Computed values

Task: estimate the r²SCAN result for N interstitial at the (110) twin boundary in MnP-type NiSi (solute coverage of one atom per 0.68 nm²) (remark: not checked against measurements).
Answer: segregation energy from an interstitial site in bulk NiSi (negative if bound) (most stable site) -0.49 eV